Simulation summary

compound  system  method  remark  result
amorphous gallium zinc oxide with an atomic Ga:Zn ratio of 1:5  mean spectrum of 8 random O atoms, quenched, defect-free, sample ID 3, 1 eV broadening applied, energy calibrant: measured ZnO peak  r2SCAN with a full core hole  such values missed their lab check; a learned potential made the glass  oxygen K-edge XAS onset (0.25 Mb cross-section threshold) 532.30 eV; centroid energy of the O K-edge absorption spectrum between 528 and 548 eV 538.66 eV; O K-edge XAS peak position (only peak) 534.6 eV
amorphous gallium zinc oxide with an atomic Ga:Zn ratio of 1:1  O atom (of a hydroxyl; neighbours Ga at 1.88 Å (which has 4 O), Zn at 2.07 Å (5 O), Zn at 2.27 Å (5 O); H at 1.001 Å; 1.0 Å from the defect) at interstitial H (charge +1; as a hydroxyl; nearest metals Ga at 2.2 Å, Zn at 2.4 Å, Zn at 2.5 Å, Zn at 2.6 Å and Ga at 2.7 Å), broadened by 1 eV, energy scale aligned to the experimental peak of ZnO  r2SCAN with half a core hole  such values missed their lab check; a learned potential made the glass  oxygen K-edge XAS onset (0.25 Mb cross-section threshold) 534.09 eV; centroid energy of the O K-edge absorption spectrum between 528 and 548 eV 540.22 eV; O K-edge XAS peak position (only peak) 539.5 eV
amorphous indium zinc oxide with an atomic In:Zn ratio of 2:1  O atom (neighbours Zn at 2.05 Å (which has 4 O), In at 2.14 Å (5 O), In at 2.23 Å (6 O), In at 2.25 Å (5 O)), quenched, defect-free, sample ID 2, 1 eV broadening applied, energy calibrant: measured ZnO peak  r2SCAN with a full core hole  such values missed their lab check; a learned potential made the glass  oxygen K-edge XAS onset (0.25 Mb cross-section threshold) 531.76 eV; centroid energy of the O K-edge absorption spectrum between 528 and 548 eV 537.93 eV; position of the 1st of 2 absorption peaks at the O K edge 533.9 eV; O K-edge absorption peak energy (2nd of 2 peaks) 541.9 eV
amorphous indium zinc oxide with an atomic In:Zn ratio of 1:2  O atom (of those within 4 Å) whose 1s level changes most at an O vacancy (charge +2)  r2SCAN with a full core hole  such values missed their lab check; a learned potential made the glass; some sites aren't minima in HSE06; some sites include a lasting rearrangement of the glass  average O K-edge XAS onset for the 10 atoms with 1 In and 3 Zn nearest neighbors (σ_abs = 0.25 Mb, 1 eV broadening, calibrated against the measured peak of ZnO) 531.64 eV; photon energy at which the O K-edge absorption cross-section rises to 0.25 Mb (mean of the 5 sites where the absorber is bonded to 4 Zn, 1 eV broadening, calibrated on the experimental ZnO peak) 531.78 eV; spectral center of mass of the oxygen K-edge XAS within 528–548 eV, after 1 eV broadening and alignment to the measured ZnO peak, mean over 31 sites 538.37 eV; O K-edge absorption centroid (528–548 eV, 1 eV broadening, calibrated to the measured ZnO peak, minimum over 31 sites) 537.67 eV; centre of gravity of the oxygen K-edge X-ray absorption from 528 to 548 eV, with 1 eV broadening and the energy scale set by the measured ZnO peak, largest of 31 site values 538.89 eV; dispersion (1 s.d.) of oxygen K-edge X-ray absorption centroids across 31 sites 0.23 eV